* Ir2FeGa [P42/mmc]: DFT-r2SCAN magnetic moment per atom 0.56 μ_B/atom
* Hg1 Se2 Zn1 [Ibam]: DFT-r2SCAN magnetic moment per atom 0.00 μ_B/atom
* C1 Pt3 Te1 [Pm]: r2SCAN+rVV10 magnetic moment per atom 0.00 μ_B/atom
* Y2NbS5 [Pnnm]: r2SCAN+rVV10 magnetic moment per atom 0.00 μ_B/atom
* Sb2SiS5 [P21]: r2SCAN+rVV10 magnetic moment per atom 0.00 μ_B/atom
* Si3 Sr1 W5 [Pmma]: DFT-r2SCAN magnetic moment per atom 0.00 μ_B/atom
* Cl8 Ga6 O9 Sr4 [R-3]: r2SCANh magnetic moment per atom 0.00 μ_B/atom
* Fe1 Ga1 Hf1 [P-62m]: DFT-r2SCAN magnetic moment per atom 0.82 μ_B/atom
* Cr1 Li1 O2 [C2/c]: r2SCAN+U magnetic moment per atom 0.00 μ_B/atom
* K1 Mo2 O14 Ru3 [R-3m]: r2SCAN+U (remark: the magnetic order is undecided) magnetic moment per atom 0.07 μ_B/atom
* F2 Te3 Zr2 [P2/m]: r2SCAN+rVV10 magnetic moment per atom 0.00 μ_B/atom
* Ga1 O3 Tl1 [P63/mmc]: r2SCANh magnetic moment per atom 0.00 μ_B/atom
* Co1 Pd2 Sb1 [Fm-3m]: DFT-PBEsol (remark: the magnetic order is undecided) magnetic moment per atom 0.41 μ_B/atom
* Ca1 O2 Sc1 [R-3m]: DFT-r2SCAN magnetic moment per atom 0.00 μ_B/atom
* Mg2 Se5 Ti2 [P1]: r2SCAN+rVV10 (remark: the magnetic order is undecided) magnetic moment per atom 0.11 μ_B/atom
* Ge3 O5 [Pbca]: DFT-r2SCAN magnetic moment per atom 0.00 μ_B/atom